Ge-doped monoclinic ZrO2 (P21/c) with 6.25% of cation sites substituted, clamped to the polar phase's (001) plane at +3% biaxial strain, in its own lowest orientation, one quasi-random Zr30Ge2O64 cell | DFT (LDA) (remark: not checked against measurements) | shortest axis of the pseudocubic unit cell: 5.033 Å | second-longest pseudocubic lattice parameter: 5.148 Å | longest pseudocubic lattice parameter: 5.385 Å
gaseous Mo(dmae), name: (2-dimethylaminoethoxo)molybdenum | ωB97M-V//ωB97X-D3(BJ) (remark: the quartet is spin-contaminated, so the true gap may differ much) | E_elec(S = 3/2) − E_elec(S = 5/2): 0.37 eV
gaseous Ir(Me-amd)(cod), name: (1,5-cyclooctadiene)(N,N'-dimethylacetamidinato)iridium | ωB97X-D3(BJ) | zero-point vibrational energy: 8.630 eV
amorphous SiO2 with 4.1 OH per nm², reaction O-H* + HfCp(OMe)3 → O-Hf(C5H5)(OMe)2* + MeOH (HfCp(OMe)3 = (cyclopentadienyl)trimethoxohafnium), 1.45 nm² cell | HSE06-D3(BJ)//r2SCAN+rVV10 (remark: r2SCAN+rVV10 missed its lab check on barriers; one patch of a glass that a learned potential made; the slab has a lower form) | activation energy from the adsorbed state: 0.41 eV | transition-state level, with the zero of energy at the separated reactants: -1.17 eV
TaF5 on clean Mo(110), coverage 0.89 per nm², intact | r2SCAN+rVV10 (remark: partly dissociated, with a bond stretched by over 18%) | surface distortion energy: 0.27 eV | deformation energy of the adsorbate: 4.13 eV | interaction energy between the deformed adsorbate and the deformed surface: -6.61 eV | change in nonlocal dispersion energy on adsorption: -0.53 eV | change in zero-point vibrational energy on adsorption: 0.00 eV | harmonic wavenumber of the highest-frequency adsorbate mode: 651 cm^-1
a-SiCN:H with 21 at.% H (modeled as Si46N32C26H28), one triplet O2 molecule, at one cell's bottleneck, in a ring of 8 Si, 4 C and 4 N atoms, centred 1.68 Å from the nearest atom of the undisturbed glass, closest contact O to H 1.87 Å, at the transition state | r2SCAN+rVV10 (remark: the glass is a bond-switching model; the search can miss sites where the gas takes an electron or reacts; for the intact gas, which may also react with the glass) | ω_harm of the guest (highest mode, fixed host): 1440 cm^-1 | 2nd highest harmonic frequency of the guest (host atoms fixed): 310 cm^-1 | 3rd highest harmonic vibrational wavenumber of the guest in the rigid glass: 280 cm^-1 | 4th highest harmonic vibrational wavenumber of the guest in the rigid glass: 160 cm^-1 | 5th highest harmonic vibrational wavenumber of the guest in the rigid glass: 130 cm^-1
lutetium silicide LuSi [No. 63] | RPBE (remark: not checked against measurements) | spin-summed Fermi surface area: 18.9 Å⁻² | average Fermi velocity: 5.46 ×10⁵ m/s | g(EF), electronic density of states per atom at the Fermi level: 0.463 states/(eV atom)
OH-terminated m-HfO2(-111) (terminal OH: 2.3 nm⁻², bridging OH: 2.3 nm⁻²), C atom (bonded to O, and to Hf of the surface) of intact adsorbed CO, coverage 0.76 per nm² | r2SCAN ΔSCF on r2SCAN+rVV10 geometries (remark: its lab check passed, but had no case like this; less sure, as electrons probably drifted into a level that the hole pulls down) | C 1s core-electron binding energy (CEBE) from the adsorbate-free substrate's vacuum level on a scale anchored to one measured line: 293.53 eV
the gas-phase dissociative ionization e⁻ + CHCl2Br → CHCl2 + Br⁺ + 2 e⁻ | CCSD(T)//ωB97X-D3(BJ) | Eth (thermochemical, 0 K): 14.16 eV
bare platinum(111), reaction RuCpEt(CO)2 → Ru(C5H5)Et(CO)* + CO* (RuCpEt(CO)2 = dicarbonyl(cyclopentadienyl)(ethyl)ruthenium), 1.07 nm² cell | r2SCAN+rVV10 (remark: its electronic state is in doubt) | dTS(Ru–C) of the bond cleaved in the reaction: 2.62 Å | lower bound on the magnitude of the imaginary vibrational frequency at the transition state: 208 cm^-1
SiC [No. 216], antiphase domain boundary on (110), after sliding sideways from the ideal structure, under 3% compressive strain along the plane's normal, counting the work against that constant stress | DFT (r2SCAN) (remark: not checked against measurements) | fault energy per unit area: 2409 mJ/m²
amorphous In-Ga-Zn oxide (In:Ga:Zn = 5:1:6), In atom (neighbours O at 2.03, 2.07, 2.09 and 2.10 Å; nearest metal Zn at 3.23 Å; 2.64 Å from the defect) at interstitial H (charge +1; as a hydroxyl; nearest metals Zn at 2.5 Å, Zn at 2.6 Å, In at 2.6 Å, In at 2.6 Å and In at 2.8 Å) | LAK ΔSCF on r2SCAN geometries (remark: not checked against measurements; a learned potential made the glass; without the cell's charged background, about 0.2 eV higher per unit of positive charge) | In 3d core-level binding energy shift relative to the In average in the defect-free film: 0.80 eV
fluorinated wurtzite ZnO(10-10), with 11.9 F per nm², O atom (in CHO2; bonded to C, and to Zn of the surface) of reacted HCOOH (split into CHO2 (on Zn) and H (on O)), coverage 0.75 per nm² | r2SCAN on r2SCAN+rVV10 geometries (remark: the surface is metastable, as it has a lower form; other products may be lower) | ground-state partial charge on O from Bader analysis: -1.20 e | atoms-in-molecules (AIM) charge on O with the core vacancy present and its charge counted: -0.69 e | increase in the adsorbate's Bader electron population with the core hole (an overestimate of the charge transfer): 0.25
a free-standing (11-20) film of 16 cation layers cut from wurtzite (P63mc) AlN, bare | r2SCAN+rVV10 (remark: this method missed its lab check) | relative change in interlayer spacing from the bulk value for cation layers 1 and 2 (layer 1 at the surface, mean of the two faces): -15.0 % | relative change in interlayer spacing from the bulk value for cation layers 2 and 3 (layer 1 at the surface, mean of the two faces): 3.9 % | relative change in interlayer spacing from the bulk value for cation layers 3 and 4 (layer 1 at the surface, mean of the two faces): -1.0 % | relative change in interlayer spacing from the bulk value for cation layers 4 and 5 (layer 1 at the surface, mean of the two faces): 0.4 % | relative change in interlayer spacing from the bulk value for cation layers 5 and 6 (layer 1 at the surface, mean of the two faces): -0.1 % | relative change in interlayer spacing from the bulk value for cation layers 6 and 7 (layer 1 at the surface, mean of the two faces): 0.0 %
Si(110) surface with all other sites capped by H, band of the antisymmetric deformation of SiH3 bonded to Si (2 modes per cell) at the reacting site after the step Si2H6(g) → Si2H5* + H* (at two bonded surface atoms (bare Si and bare Si)), 1.3 nm² cell | rev-vdW-DF2 (remark: the product may have lower forms) | intensity-weighted average harmonic wavenumber: 911 cm^-1
amorphous InGaZnO4 of low density (5.24 g/cm³), Zn atom (bonded to 4 O; 3.91 Å from the defect) at an O vacancy (charge 0; the missing O was bonded to 2 In and 1 Ga; nearest metals In at 1.7 Å, In at 1.8 Å, Ga at 2.2 Å, Ga at 2.9 Å and In at 3.4 Å) | LAK on r2SCAN geometries (remark: such values missed their lab check; a learned potential made the glass) | ⁶⁷Zn quadrupolar coupling constant C_Q: 28.7 MHz